Calculations on MgLaNO [Pca2$_1$] with r2SCAN+D3(BJ)-ATM yield a formation energy per atom of -2.20 eV atom⁻¹. With DFT (LDA), we obtain for a substitutional aluminum impurity at the manganese site (Al$_{Mn}$) in orthorhombic Ca$_3$Mn$_2$O$_7$ [Cmc2$_1$] (doped with 12.5% aluminum) (remark: not the ground state) a M$_{tot}$ per cell of 20 μB and a largest atomic spin magnetic moment of 2.523 μB.